Computed values

GaTe, sheet
functional: DFT (r2SCAN)
IP: 5.52 eV

zinc-blende CdSe (F-43m), (110) surface, 11.0 Å film
functional: DFT-PBE
IP: 5.69 eV
observed: CdSe (wurtzite, P63mc): ionisation energy = 6.62 eV ((110) face, photothreshold)

aluminum nitride (110) (F-43m, No. 216), film thickness 7.7 Å
functional: DFT (r2SCAN)
IP: 5.70 eV
observed: AlN (P63mc): ionisation energy = 9.5 eV (air-exposed epitaxial film, unchanged after sputter and anneal, synchrotron ARUPS)

Si2CGe (Pmn21), (100) surface, 6.6 Å film
functional: DFT-PBEsol
IP: 4.99 eV

SnGeSeTe (R3m), (11-20) surface, 6.3 Å film
functional: DFT-PBEsol
IP: 4.56 eV

lead monoxide (P4/nmm, No. 129), sheet, 4L
functional: DFT (r2SCAN)
IP: 4.29 eV

NaMnF4 (001) (P2_1/c, No. 14), film thickness 11.2 Å
functional: DFT-PBE
IP: 6.49 eV

rutile HfO2 (P42/mnm), (001) surface, 6.4 Å film
functional: DFT (LDA)
IP: 6.78 eV

rock-salt barium sulphide (110) (Fm-3m, No. 225), film thickness 8.9 Å
functional: PBE0@PBE
IP: 4.93 eV
observed: BaS (cubic, Fm-3m): ionisation energy = 4.9 eV (298 K, photoelectric threshold)

CuBiOTe (100) (P4/nmm, No. 129), film thickness 4.1 Å
functional: DFT (r2SCAN)
IP: 3.85 eV

alpha-cristobalite silicon dioxide (100) (P4_12_12, No. 92), film thickness 5.0 Å
functional: DFT-PBEsol
IP: 8.57 eV
observed: SiO2 (amorphous): ionisation energy = 9.4 eV

BiSbSeTe2 (C2/m, No. 12), sheet, 2L
functional: PBE+D3(BJ)
IP: 4.91 eV